Calculated properties

According to ωB97M-V//ωB97X-D3(BJ), the pre-abstraction complex for Ti(CH3)Cl3 + H → Ti(CH3)Cl2 + HCl (gas phase) (spin multiplicity 2) (remark: not checked against measurements) has an enthalpy at 298 K relative to the separated reactants of 2.6 kJ/mol.
At the PBE0-D3(BJ)//ωB97X-D3(BJ) level, the product-complex minimum on the gas-phase potential energy surface for the protolysis Pt(CH2CHCH2)2 + HCl → Pt(CH2CHCH2)Cl + CH3CHCH2 (spin singlet) (remark: not checked against measurements) shows an enthalpy at 298 K relative to the separated reactants of -115.8 kJ/mol.
At the r²SCAN-D4//ωB97X-D3(BJ) level, an intermediate of the gas-phase ligand exchange Mo(N(CH3)2)4 + Al(CH3)2Cl → Mo(N(CH3)2)3Cl + Al(N(CH3)2)(CH3)2 (total spin 0, having both the existing and the new bonds) (remark: not checked against measurements) shows an enthalpy at 298 K relative to the separated reactants of -120.8 kJ/mol.
At the ωB97M-V//ωB97X-D3(BJ) level, the reactant complex of the gas-phase reaction Ru(C2H5)Cp(CO)2 + C6H5OH → Ru(OC6H5)(C2H5)(CO)2 + CpH (singlet; second reactant: a molecular model of a phenolic hydroxyl; surface modeled: an oxidised carbon mask, or a resist) (remark: not checked against measurements) shows an enthalpy at 298 K relative to the separated reactants of -29.7 kJ/mol.